Simulation summary

Within G0W0@ωB97X-D3(BJ)//ωB97X-D3(BJ), gaseous BF2Br (name: bromodifluoroborane) is found to have a binding energy of occupied level 1 (counted from the highest, with levels of like energy grouped) of 11.8 eV, a binding energy of occupied level 2 (counted from the highest, with levels of like energy grouped) of 12.0 eV, a binding energy of occupied level 3 (counted from the highest, with levels of like energy grouped) of 14.3 eV, a binding energy of occupied level 4 (counted from the highest, with levels of like energy grouped) of 16.4 eV, a binding energy of occupied level 5 (counted from the highest, with levels of like energy grouped) of 18.2 eV and a binding energy of occupied level 6 (counted from the highest, with levels of like energy grouped) of 18.2 eV.
An O atom (bonded to 3 Ga at 1.80 to 1.97 Å) in amorphous In-Ga-Zn oxide (In:Ga:Zn = 1:2:1) (defect-free, quenched sample 8) was studied in r2SCAN with semicore states (remark: such values missed their lab check; a learned potential made the glass), where its quadrupole coupling C_Q of ¹⁷O equals 5.74 MHz.
Within r²SCAN, Al replacing Ga complexed with Cd replacing Ga (Al<sub>Ga</sub>–Cd<sub>Ga</sub>) in GaN (charge -1, atom: Cd with 4 N at 2.18 to 2.19 Å, part of the defect) is found to have a Bader charge of Cd (ground state) of 0.98 e.
cobalt 6-mer on clean hexagonal La<sub>2</sub>O<sub>3</sub>(0001) (minimum-energy piled-up or vertical arrangement) was studied in r2SCAN+rVV10, where its shortest Co-Co distance within the cluster equals 2.19 Å, its shortest distance to a surface O atom equals 1.87 Å, its net Bader charge on the cluster equals 0.38 e, its net Hirshfeld spin moment on the cluster equals 10.6 μB and its adhesion energy against the free cluster frozen in this shape (positive if bound) equals 5.97 eV.
Within r2SCAN+rVV10, polar orthorhombic Hf<sub>0.75</sub>Zr<sub>0.25</sub>O<sub>2</sub> (space group 29) with cation-site Ca at 3.12% and compensating O vacancies on 1.56% of the O sublattice (stress-free, Hf<sub>23</sub>Zr<sub>8</sub>CaO<sub>63</sub> SQS supercell, one configuration) is found to have a density of 9.120 g/cm³ and an effective polar phonon frequency of 307 cm-1.
GaN, layered hexagonal, buckling suppressed by constraint, cation-site dopants Sr (8.33%) and Si (8.33%) (stress-free, Ga<sub>40</sub>Sr<sub>4</sub>Si<sub>4</sub>N<sub>48</sub> SQS supercell, one configuration) was studied in r2SCAN+rVV10 (remark: not checked against measurements), where its energy relative to the wurtzite phase equals 459.2 meV per formula unit.
The etch step COF2(g) → COF (on 1 Al and 1 O) + F (on 1 Al) (COF2 breaking its C-F bond) on bare (1-102) surface of α-Al<sub>2</sub>O<sub>3</sub> (1.22 nm² surface cell) was studied in r2SCAN+rVV10 (remark: not checked against measurements), where its adsorption energy before reaction (negative if bound) equals -0.53 eV and its reaction energy (from the separated reactants to the product) equals -2.72 eV.
the gas-phase formation of Ta(CH<sub>3</sub>S)(CH<sub>3</sub>)<sub>3</sub>Cl and HCl from Ta(CH<sub>3</sub>)<sub>3</sub>Cl<sub>2</sub> and CH<sub>3</sub>SH by protonolysis was studied in PBE0-D3(BJ)//ωB97X-D3(BJ) (remark: the same calculation in ωB97M-V missed its lab check on transition metals' reaction enthalpies), where its reaction enthalpy at 298 K equals 59.8 kJ/mol.
Within B3LYP-D4/C-PCM, the first transition state in the aqueous cleavage of the Si-O bond of SiF3-OSi(OH)3 (a cluster model of SiO2) by OH⁻ (1 further explicit water, etchant at 1 mol/L, associative path; at this point: Si-O forms and H transfer) is found to have a Si-O distance (bond to the leaving group) of 1.582 Å, a magnitude of the imaginary frequency of 83 cm-1, a Si-O distance (forming bond) of 2.545 Å and an angle between the forming bond and the bond to the leaving group of 83 degrees.
Within r²SCAN, an O atom (bonded to 1 Pt at 2.05 Å and 2 Zr at 2.07 to 2.14 Å; 2.1 Å into the amorphous ZrO2 from the electrode's outer plane) in a stack of amorphous ZrO<sub>2</sub> sandwiched between two Pt(111) electrodes (remark: one small model of the interface) is found to have a Bader charge of O (ground state) of -1.16 e and a gain of electrons on the atom with a core hole (in the bands within about 1 eV of the Fermi level) of -0.03.
Within r2SCAN on r2SCAN+rVV10 geometries, an F atom (in F3Si; bonded to Si; one of 2 alike) of reacted SiF4 (split into F3Si (on Hf and O) and F (on Hf)) on clean monoclinic HfO<sub>2</sub>(001) slab (coverage 0.95 × 10¹⁴ cm⁻²) (remark: the surface is metastable, as it has a lower form; other products may be lower) is found to have a Bader charge of F (ground state) of -0.82 e, a Bader charge of F (with the core hole, counting its charge) of 0.01 e, an adsorbate's gain of Bader electrons with the core hole (which overstates the charge transfer) of 0.15 and a range of the initial-state F 1s shifts over the like atoms (highest less lowest) of 0.15 eV.
Within GGA-PBEsol, perovskite CaTiO3 with 1 Nd for Ca and 1 Al for Ti in 8 formula units (one quasi-random cell, stress-free) (remark: not checked against measurements; the perovskite cell's tilts and polarity may come from its cation order) is found to have an energy relative to 0.875 perovskite CaTiO3 + 0.125 perovskite NdAlO3 of 19.8 meV per formula unit.
Within HSE06 ΔSCF, a Ga atom (bonded to 3 N at 1.87 to 1.89 Å; 6.6 Å from the defect's centre; 1.0 Å into the GaN from the interface at the Ga face (0001) of GaN) at an O vacancy with added H (charge +3; 1.6 Å into the amorphous SiO2 from the interface at the Ga face (0001) of GaN) in a stack of SiO<sub>2</sub> on polar-face GaN (remark: atoms' shifts narrowly missed their lab check; one small model of the interface; atoms move off their sites; the passivant doesn't stay bonded at the defect) is found to have a core-level Ga 2p binding-energy shift (relative to the mean line inside the GaN without the defect) of 1.99 eV.
An O atom (bonded to 2 Ga; to 3 Ga without the defect; 2.62 Å from the defect) at an O vacancy holding two H (charge +2; as one H on metal and a hydroxyl; the missing O was bonded to 2 Ga and 1 Zn; nearest metals Ga at 1.8 Å, Ga at 1.9 Å, Zn at 2.6 Å, Ga at 2.9 Å and Ga at 3.7 Å) in a-InGaZnO (In:Ga:Zn = 1:4:1) was studied in r²SCAN (remark: not checked against measurements; a learned potential made the glass; without the cell's charged background, about 0.2 eV higher per unit of positive charge; with the core hole its sign may differ), where its initial-state O 1s binding-energy shift (relative to its element's mean in the defect-free film) equals 0.11 eV and its initial-state O 1s binding-energy shift (relative to the same atom without the defect) equals -0.02 eV.
A Ga atom (with a share of the trapped electrons; neighbours O at 1.88, 1.90 and 1.91 Å; nearest metal Zn at 2.42 Å; 4.68 Å from the defect) at interstitial H (charge -1; as a hydroxyl; nearest metals Ga at 2.5 Å, Zn at 2.6 Å, Zn at 2.7 Å, Zn at 2.8 Å and Ga at 2.8 Å) in amorphous Ga-Zn oxide (Ga:Zn = 1:2) was studied in r²SCAN (remark: not checked against measurements; a learned potential made the glass; metals trap two of the electrons, and in HSE06 such forms are almost never as stable as charge +1; without the cell's charged background, about 0.2 eV higher per unit of positive charge; with the core hole its sign may differ), where its initial-state Ga 1s binding-energy shift (relative to its element's mean in the defect-free film) equals -0.06 eV and its initial-state Ga 1s binding-energy shift (relative to the same atom without the defect) equals -0.35 eV.
the carbon interstitial (C_i) in the vicinity of the Al<sub>2</sub>O<sub>3</sub>–4H-SiC(0001) interface (interface 1, 4H-SiC (0001) (Si face)/amorphous Al<sub>2</sub>O<sub>3</sub>, d = 1.1 Å into the Al<sub>2</sub>O<sub>3</sub>, in the +2 charge state bonded to 1 Al + 2 O, in the -2 charge state to 3 Al + 1 O) was studied in HSE (remark: one site in one model; shallow levels aren't counted; includes a wider rearrangement of the stack; the defect moves or rebonds away from this site; its depth differs with its charge), where its stable charge with the Fermi level at the VBM of 4H-SiC equals 2 e and its stable charge with the Fermi level at the CBM of 4H-SiC equals -2 e.